Computed values

Within DFT (PBEsol), the band of the symmetric Ge-H stretch of GeH3 bonded to Ge (one mode per cell) at the reacting site after the step GeH4(g) → GeH3* + H* (at neighbouring atoms of two dimers in one row (bare Si and bare Ge)) on clean Si(001)-2×1 (2.4 nm² cell) (remark: not checked against measurements; the product may have lower forms) is found to have an IR intensity per cell with the field normal to the surface of 24 km/mol.
The band of the C-H stretch of CH bonded to two C (5 modes per cell) at the reacting site after the step O-H* + SiPh(OMe)3 → O-SiPh(OMe)2* + MeOH on α-cristobalite SiO2(101) surface with 4.9 single silanol groups per nm² (in-plane cell area of 1.6 nm²) was studied in rev-vdW-DF2 (remark: not checked against measurements; the product may have lower forms), where its IR intensity per cell with the field normal to the surface equals 16 km/mol.